First-principles data

Formula & Symmetry & Case & Functional & Remark & Result \\
\hline
gallium antimonide & - & (110)-oriented film, about 9 Å thick, with As for the outermost Sb & DFT-PBEsol & - & ionisation energy 4.73 eV \\
hcp Zn & P63/mmc & (10-10) surface, 6.8 Å film & DFT (LDA) & doubtful & D(E) averaged from about 0.4 eV below to about 0.4 eV above EF 0.312 states/eV per atom \\
rhombohedral aluminum vanadium carbide (AlVC2) & #160 & neutral Al interstitial (Al_i), 28-atom cell & DFT-PBEsol & doubtful: the moment doesn't fit the electron count, so bands are partly filled on this k-mesh & net spin magnetisation per cell 0.719 μB; largest local magnetic moment (spin contribution) 0.115 μB \\
cubic Laves phase LuFe2 & - & Cu atom occupying a Fe lattice site (CuFe), 6.25% Cu & DFT-PBE & - & lattice constant a 7.183 Å; mean distance between the dopant and its 6 nearest neighbours 2.593 Å; relative variation of the volume per atom 1.524 % \\
tetragonal intermetallic RuPt4 & #139 & - & PET-MAD-S 1.6 (machine-learned potential) & - & formation energy 0.00 eV atom⁻¹ \\
hexagonal ordered Ta0.5Nb0.5N & #174 & Hf atom occupying a Ta lattice site (HfTa) (3-fold site), 1 in 9 & PET-OMAD-S (machine-learned potential) & - & substitution energy E_sub -0.57 eV \\
2H-tungsten ditelluride & - & ultrathin sheet, 1 layer & rev-vdW-DF2 & - & electron affinity 3.79 eV \\
trigonal hafnium tin platinum selenide (HfSnPtSe6) & #156 & neutral vacancy on the Hf sublattice (VHf), 36-atom cell, from the pure elements & DFT-r2SCAN & doubtful: it includes the strain energy of another functional's geometry & formation energy E_f 7.37 eV \\
trigonal indium gallium arsenide (In2GaAs3) & #156 & (11-20)-oriented surface, 4.2 Å film & DFT-PBEsol & - & electron affinity 3.66 eV \\
monoclinic Hg4S2SeTe & #8 & (010)-oriented surface, 6.5 Å film & DFT-PBEsol & - & electron affinity 4.53 eV \\
orthorhombic ordered Sn0.5Si0.5O2 & #31 & (100)-oriented surface, 5.9 Å film & DFT-PBEsol & - & ionisation energy 7.54 eV \\
hexagonal intermetallic BiPd & #194 & (11-20)-oriented surface, 8.5 Å film & DFT-PBE & doubtful: it includes the strain energy of another functional's geometry & surface energy γ 0.66 J/m2 \\